fluorite CaF2, hydrogen-oxygen pair (H_i–O_F), charge 0, atom: Ca with 7 F at 2.32 to 2.43 Å, 1 H at 2.33 Å and 1 O at 2.40 Å, 2.3 Å from the defect
functional: r2SCAN ΔSCF
remark: such values missed their lab check, which had only other elements
Ca 2p core-level binding energy shift from the defect-free crystal: -0.22 eV
initial-state component of the calcium 2p XPS chemical shift, referenced to the defect-free host: -0.08 eV
final-state term of the Ca 2p CLS (referenced to the defect-free bulk): -0.14 eV